Calculated properties

At the DFT (r2SCAN) level, Ca2PtCu3Ga4 (P-4m2) shows a free-carrier plasma energy without interband screening of 5.58 eV, a minimum Drude plasma frequency over polarization directions of 3.47 eV, a lowest plasmon energy of 13.24 eV, a plasmonic figure of merit −ε′/ε″ at 633 nm of 1.2, a solar absorptivity of the opaque material of 26 % and a luminous transmittance T_lum for a 10 nm thin film of 33 %.
At the hybrid DFT (HSE06) level, NaTiI₄ (P2/m) shows a calculated direct band gap of 2.58 eV and a calculated SOC-corrected band gap of 2.10 eV.
According to r²SCAN+rVV10, SrCuScTe₂Se (Cmcm) has a volume of 25.5 A^3/atom.
According to DFT (r2SCAN), Zr₂V₆Sb₉ (P4/nmm) has a formation energy of -0.35 eV atom⁻¹.